## GdScO3 in Pnma, -1.5% uniaxial strain along [100]
PBE results
net magnetization: 1.40 Bohr magnetons per atom

## Na2CoGeO4 in Pmn21, spins ferromagnetic
WC results
net magnetization: 0.38 Bohr magnetons per atom

## tetragonal Sr2ZrRuO6 in I4/m, +0.8% [001] uniaxial strain
PBE results
net magnetization: 0.20 Bohr magnetons per atom

## antiperovskite Ni3GaN, with the lattice vectors of Mn3GaN
PBEsol results
net magnetization: 0.00 Bohr magnetons per atom